Calculated properties

| compound | symmetry | system | functional | result | experiment |
|---|---|---|---|---|---|
| ZrSSe | P3m1, trigonal | - | PBE+D3(BJ) | K0 37 GPa | - |
| WOSe | P-6m2 | -4.5% uniaxial strain along [0001], other dimensions held | rev-vdW-DF2 | theoretical bandgap 0.00 eV | - |
| ZrSiC2 | R3m | +2.4% biaxial strain in the (0001) plane | PBEsol | strain along the (0001) plane normal -1.313 % | - |
| zinc monoselenide (ZnSe) | - | - | HSE06 | theoretical smallest valence-to-conduction band gap at the same k-point 2.700 eV | band gap = 2.67 eV (zincblende) |